Simulation summary

compound	symmetry	system	method	calculated smallest valence-to-conduction band gap at the same k-point [eV]
C6H16I2N2Pd	C2/c	at 2 GPa	rVV10	1.500
ordered In0.5Al0.5BN2	No. 121	-	DFT-PBEsol	2.685
Na4Y2ScInS8	No. 12	+3% biaxial strain in the (100) plane	TASK	2.320
ordered In0.5Al0.5Te	No. 8	+3% uniaxial strain along [100], other dimensions held	LAK	1.082